Simulation summary

Formula	Space group	Functional	Formation energy referenced to the R3m phases of ZnO and MgO [meV/atom]
Mg5Zn3O8	Pm	PBEsol	-8.423